At the r²SCAN level, the SiO2/4H-SiC(1-100) interface with one nearby Si atom replaced by C (in 4H-SiC, 2.8 Å from interface 1, site coordinated by 4 C) (remark: one site in one model; not converged with the cell's size; the same calculation in HSE06 missed its lab check) shows an effective correlation energy U (charge -1) of 0.08 eV.
At the PBE0-D3(BJ)//ωB97X-D3(BJ) level, gaseous BiF2 (name: bismuth difluoride) (remark: not checked against measurements) shows a vertical ionization energy of 8.84 eV, an adiabatic ionization energy of 8.74 eV and a vertical electron affinity of 1.52 eV.
At the a mean-field microkinetic model on RPBE//rev-vdW-DF2 (worse than guessing on published processes) level, the Al3Ta film grown by thermal ALD from sequential TaF5 and Al(CH3)3 exposures, in that order, on Al-terminated Al3Ta(110) (doses: 10 Pa for 2 s then 100 Pa for 10 s, with 5 s purges) (remark: this model missed its lab check; saturation is unsure, as dense layers rebuild the surface; self-limited growth, off the film's composition; the amount may depend on the film's assumed reach) shows a net Al growth per cycle (300 °C) of 0.70 atoms/nm² and a net Ta growth per cycle (300 °C) of 2.5 atoms/nm².
According to r²SCAN on PBEsol geometries, Mn_Rh at the 60° 1/2⟨110⟩ dislocation in Rh (Fm-3m) (dislocation with b = 1/2⟨110⟩ lying along ⟨110⟩ in the (111) slip plane, defect–image distance 8.0 Å along the line) (remark: this method missed its lab check in other metals) has a binding energy to the dislocation (positive if they attract) of 0.11 eV.
At the PBEsol level, a 5-atom Ag cluster on bare β-Mo2N(001) (best structure from the search, no reaction with the substrate) (remark: the same calculation in r2SCAN+rVV10 missed its lab check) shows a binding energy per atom against isolated adatoms (positive if bound) of 0.13 eV, an energy to detach one atom as an isolated adatom of 0.49 eV, an energy per atom relative to the bulk metal of 0.06 eV and a binding energy per atom against free atoms (positive if bound) of 3.03 eV.
At the BEEF-vdW on rev-vdW-DF2 geometries level, an ordered monolayer of the carboxylic acid C12H24O2 (R-COOH → RCOO* + ½ H2, R = undecyl) on clean Co(0001) (areal density 3.81 nm⁻², 1-molecule supercell) (remark: this kind of calculation missed its lab check; such changes were mostly too negative) shows a change in work function on coating of -1.15 eV.
At the r²SCAN-D4//PBE0-D3(BJ) level, the gas-phase reaction TaF4Br → TaF3Br + F shows a bond dissociation enthalpy at 298 K of 575.4 kJ/mol.
According to RPBE ΔSCF on r²SCAN+rVV10 geometries, an F atom (bonded to Ir of the surface) of reacted CF2 (split into CF (on Ir and O) and F (on Ir)) on 0.25 ML O(fcc)/Ir(111)-(2×2) (adsorption density 0.98 nm⁻²) (remark: its lab check passed, but had no case like this; other products may be lower) has a core-level F 1s binding energy (from the Fermi level, calibrated to one measured line) of 682.01 eV.
According to r²SCAN, L12 Al3Lu(111) with a flat, clean surface (single primitive cell in the surface plane, no lateral supercell) has a relaxation of the top interlayer spacing (negative if it contracts) of 2.4 %.
At the LDA level, GaN (wurtzite), Ca content 4.17% and Hf content 4.17% of cation sites (zero stress, single Ga44Ca2Hf2N48 SQS, homogeneous polarization switching via the nonpolar h-BN-like phase) (remark: not checked against measurements) shows a switching barrier of 403.5 meV per formula unit, an energy of the reversed state relative to the start, with the dopants left in place of 3.6 meV per formula unit and a spontaneous polarization (half the charge switched along c) of 131.8 μC/cm².
According to HSE06-D3//r²SCAN+rVV10, SiHCl3 adsorbed on amorphous SiO2 with 4.1 OH per nm² (coverage 0.69 per nm², intact) (remark: the same calculation in r2SCAN+rVV10 missed its lab check; one small patch, and a learned potential made the glass; the surface is metastable, as it has a lower form) has an adsorption energy (negative if bound) of -0.78 eV.
According to r²SCAN, interstitial O in NbAl3 (I4/mmm) (most stable site, O next to 5 Al and 1 Nb, O taken from O2 gas) (remark: not checked against measurements) has a solution energy (without zero-point energy) of -1.57 eV and a solution energy (with zero-point energy) of -1.56 eV.
At the HSE06 on r²SCAN geometries level, a Ga atom (bonded to 4 O; 3.44 Å from the defect) at an O vacancy (charge 0; the missing O was bonded to 1 Ga and 3 Zn; nearest metals Ga at 1.6 Å, Zn at 1.8 Å, Zn at 1.8 Å, Zn at 3.1 Å and Ga at 3.4 Å) in amorphous InGaZnO4 (cooled at 3 K/ps) (remark: such values missed their lab check; a learned potential made the glass) shows a quadrupole coupling C_Q of ⁷¹Ga of 34.5 MHz.
At the rev-vdW-DF2 level, solid Ta(C5Me5)(C7H7) (C7H7 has SMILES C1=CC=C[CH-]C=C1) (molecular crystal, space group Pnma, 4 formula units per primitive cell, an ordered model of a disordered crystal) shows a density of 1.920 g/cm³, a shortest lattice constant of 10.365 Å, a middle lattice constant of 11.285 Å and a longest lattice constant of 12.047 Å.
At the rev-vdW-DF2//r²SCAN+rVV10 level, the reaction [C6H6N]* + MoOF4 → F* + [C6H6N]MoOF3 at a full inhibitor layer of aniline (bound by aniline + OH* → C6H6N* + H2O; 4.5 per nm²) on amorphous Al2O3 with 7.2 OH/nm² (simulation cell cross-section 1.11 nm²) (remark: not checked against measurements; in the adsorbed product the ligand only bridges to the surface; one patch of a glass that a learned potential made; the slab has a lower form) shows a reaction energy (from the separated reactants to the adsorbed products) of -0.17 eV.
At the PBE0-D3(BJ)//ωB97X-D3(BJ) level, the reaction C2F3Cl(g) + e⁻ → CFClCF⁻(g) + F(g) (parent molecule: chlorotrifluoroethylene) (remark: not checked against measurements) shows a thermochemical threshold energy at 0 K of 3.03 eV.
According to optB88-vdW//rev-vdW-DF2, the reaction Ru(EtCp)(dmpd)* → Ru(EtCp)* + dmpd* on Ru(0001) precovered with 5.0 H per nm² (1.59 nm² cell, dmpd: 2,4-dimethylpentadienyl) (remark: the same calculation in rev-vdW-DF2 missed its lab check on clean surfaces' barriers; the search may have missed a lower arrangement of the layer; any barrier to entering the layer is left out; DFT didn't follow the whole path) has an energy of the transition state relative to the gas-phase reactant of -0.74 eV.
According to r²SCAN+rVV10, a free-standing (010) film of 5 cation layers cut from polar orthorhombic (Pca21) ZrO2 (polar axis c, bare) (remark: not checked against measurements; it may have no barrier to the lower form; only metastable) has a mean cation Bader charge in cation layer 1 (counted from the face with the higher vacuum level) of 2.61 e, a mean cation Bader charge in cation layer 2 (counted from the face with the higher vacuum level) of 2.66 e, a mean cation Bader charge in cation layer 3 (counted from the face with the higher vacuum level) of 2.67 e, a mean cation Bader charge in cation layer 4 (counted from the face with the higher vacuum level) of 2.67 e and a mean cation Bader charge in cation layer 5 (counted from the face with the higher vacuum level) of 2.60 e.
According to rev-vdW-DF2, SiF4* on Si-terminated t-MoSi2(112) (remark: this method missed its lab check) has an adsorption energy (negative if bound) of -0.22 eV and a formation energy (against HF(g), SiH4(g) and H2(g)) of -5.37 eV.
According to a collision-limit estimate on r²SCAN-D4//PBE0-D3(BJ), the gas-phase reaction TiCl3(StBu) → TiCl3 + StBu (remark: not checked against measurements) has a log10 of an upper bound on the high-pressure rate constant in s⁻¹ (200 °C) of -12.6, a log10 of an upper bound on the high-pressure rate constant in s⁻¹ (300 °C) of -7.1 and a log10 of an upper bound on the high-pressure rate constant in s⁻¹ (400 °C) of -3.2.
At the r²SCAN on r²SCAN+rVV10 geometries level, an N atom (bonded to 2 N, and to Hf of the surface) of intact adsorbed benzotriazole on amorphous HfO2 with 6.7 OH groups/nm² (adsorption density 0.84 nm⁻²) (remark: one small patch, and a learned potential made the glass) shows a Bader charge of N (ground state) of -0.15 e.
At the B3LYP-D4/C-PCM level, the first intermediate in the aqueous cleavage of the Ti-O bond of Ti(OH)3-OTi(OH)3 (a cluster model of TiO2) by HF with H3O⁺ (3 further explicit waters, etchant at 1 mol/L, its parts already together, a path on which the metal first binds the new group; at this point: with the bond whole and a new group other than water on the metal) shows a Ti-O distance (bond to the leaving group) of 1.820 Å, a Ti-F distance (new bond) of 1.824 Å and an angle between the new bond and the bond to the leaving group of 102 degrees.
At the rev-vdW-DF2 level, the reaction Al(CH3)(Cp)* → Al(CH3)* + (Cp)* on Al/Co-terminated CoAl(110) (remark: this method missed its lab check) shows an activation barrier from the adsorbed reactant of 0.54 eV.
According to scalar-relativistic Hartree-Fock, the Sc + Y system (two neutral atoms in free space) (head-on approach along the lowest potential curve found, at the stated c.m. energy) (remark: not checked against measurements) has a distance of closest approach (at 3000 eV) of 0.3883 Å.